Computed values

- YMn2GeC (space group Cmcm, orthorhombic), (100) surface plane: r2SCAN surface energy γ 1.82 J/m^2
- Ag2HgSnS4 (space group Pmn21), (230) surface: r2SCAN+rVV10 surface energy γ 0.39 J/m^2
- YAlSe3 (space group Pm), (201) surface: r2SCAN+rVV10 (remark: perhaps lowered by a distortion) surface energy γ 0.51 J/m^2
- ThSc3P4 (space group Cmmm, orthorhombic), (201) surface plane: r2SCAN+rVV10 surface energy γ 0.97 J/m^2
- yttrium borate (space group Cmcm, orthorhombic), (100) surface plane: r2SCAN surface energy γ 0.81 J/m^2
- Cd4BeS5 (space group I-4, tetragonal), (310) surface plane: r2SCAN+rVV10 surface energy γ 0.77 J/m^2
- LiBa16Cu31O32 (space group C2/m, monoclinic), (310) surface plane: r2SCAN surface energy γ 0.74 J/m^2
- TmVO3 (space group Pnma, orthorhombic), (121) surface plane: r2SCAN surface energy γ 1.51 J/m^2
- BaTm2O4 (space group Cmcm), (130) surface: r2SCAN surface energy γ 0.82 J/m^2
- indium gallium zinc oxide (space group Cmcm, orthorhombic), (110) surface plane: r2SCAN surface energy γ 0.92 J/m^2
- pyrite platinum diphosphide, (110) surface plane: r2SCAN+rVV10 surface energy γ 2.26 J/m^2
- Tb6CoBi2 (space group P-62m, hexagonal), (21-30) surface plane: r2SCAN surface energy γ 0.93 J/m^2
- hexagonal FeInO3, (21-30) surface plane: r2SCAN+U surface energy γ 1.38 J/m^2
- CoSn (space group P6/mmm), (20-21) surface, no spin: RPBE surface energy γ 1.08 J/m^2
- LiB6C (space group Amm2, orthorhombic), (131) surface plane: r2SCAN+rVV10 (remark: may be polar) surface energy γ 3.34 J/m^2
- ordered Bi2Te0.5S2.5 (space group Cm, monoclinic), (100) surface plane: r2SCAN+rVV10 surface energy γ 0.15 J/m^2
- aluminum chloride (space group Cmcm, orthorhombic), (001) surface plane: r2SCAN surface energy γ 0.05 J/m^2
- La17BiSc6O36 (space group P1, triclinic), (001) surface plane: r2SCAN (remark: may be polar) surface energy γ 1.19 J/m^2
- magnesium orthotellurate (space group R-3, rhombohedral), (14-50) surface plane: r2SCAN surface energy γ 1.51 J/m^2
- Sr2CuF6 (space group Cmce, orthorhombic), (100) surface plane: r2SCAN+U+rVV10 (remark: may be polar) surface energy γ 2.20 J/m^2
- CsCl-type ScIr, (100) surface plane: r2SCAN+rVV10 surface energy γ 2.62 J/m^2
- CaNi2P2 (space group I4/mmm, tetragonal), (105) surface plane, spin-paired calculation: r2SCAN surface energy γ 1.08 J/m^2
- BaBiBS4 (space group C2/m), (401) surface: r2SCAN+rVV10 surface energy γ 0.36 J/m^2
- As3TeSe6 (space group P21/m), (20-3) surface: r2SCAN+rVV10 (remark: perhaps lowered by a distortion) surface energy γ 0.29 J/m^2
- ZrPtCu4 (space group F-43m, cubic), (331) surface plane: r2SCAN+rVV10 surface energy γ 2.38 J/m^2
- NaNd3GeS7 (space group P6_3, hexagonal), (10-11) surface plane: r2SCAN surface energy γ 0.76 J/m^2
- PrPt3B (space group P4mm, tetragonal), (110) surface plane: r2SCAN surface energy γ 1.47 J/m^2
- Cd2Si2SbAs3 (space group C2, monoclinic), (30-1) surface plane: r2SCAN+rVV10 surface energy γ 0.72 J/m^2
- CrSe7F48 (space group R-3, rhombohedral), (01-12) surface plane, spin-paired calculation: r2SCAN+rVV10 surface energy γ 0.11 J/m^2
- Cu2NiO4 (space group C2/c, monoclinic), (001) surface plane: r2SCAN (remark: may be polar) surface energy γ 1.10 J/m^2
- double perovskite Ca2LuNbO6, (11-3) surface plane: r2SCAN surface energy γ 1.30 J/m^2
- cubic Laves phase HoRh2, (111) surface plane: r2SCAN surface energy γ 1.99 J/m^2